| formula | space group | case | theory | remark | result |
|---|---|---|---|---|---|
| MnP-type nickel monosilicide | Pnma | vacancy-assisted diffusion of substitutional Mo on Ni sites, path: the lowest for long-range travel along one line | DFT-PBEsol | a rival form or path lies close; not checked against measurements | energy barrier to migration with the cell volume changed hydrostatically by -1.5% 2.629 eV; energy barrier to migration with the cell volume changed hydrostatically by +1.5% 2.309 eV; activation energy for migration under -2% biaxial strain in the (001) plane 2.332 eV; activation energy for migration under +2% biaxial strain in the (001) plane 2.390 eV; migration barrier Em, uniaxially stressed along [100] to -1% strain 2.445 eV; migration barrier Em, uniaxially stressed along [100] to +1% strain 2.480 eV |
| hexagonal gallium mononitride | - | P–H defect pair (P(N)–H(i)), charge +1, Cs symmetry, local vibrational mode: the highest of 6 found about its light atoms, mainly a stretch of N-H | PBEsol at r2SCAN's lattice | the structure may be metastable in r2SCAN | harm. freq. 3156 cm^-1 |
| gaseous WCp2 | - | name: bis(cyclopentadienyl)tungsten | ωB97M-V//ωB97X-D3(BJ) | - | spin multiplicity of the lowest electronic state 3 |
| P substituting for Si at the coincidence interface of tetragonal WSi2(110) with Ti-terminated TiN(111) | - | one solute atom per 0.71 nm², matched at 4:9 surface cells, rotated by 0.2°, TiN strained by 1.2% and 0.4% | DFT-PBEsol | the same calculation in r2SCAN missed its lab check; an idealized interface, with no sites tried inside the TiN; the conductor would break within itself first | solute-induced change in the work of separation per solute atom in the Rice-Wang model, solute on the TiN side after fracture (negative = embrittling) -0.13 eV |